DFT results

- aluminum nitride (AlN), (10-10) thin film, about 8 Å thick, with B for the outermost Al: PBE EA 3.13 eV